First-principles data

Crystal	Space group	Method	Result
AlSbB2O6	C2/c	rev-vdW-DF2	net magnetization 0.00 μ_B/atom
orthorhombic Al2 Ba1 O6 V1	Cmc2₁, no. 36	r²SCAN+U	incompressibility 116 GPa